DFT results

trigonal HgZn3S3Se (P3m1) | Stillinger-Weber (force field) | lowest optical-branch frequency at the BZ center (negative for an imaginary mode): 45.22 cm-1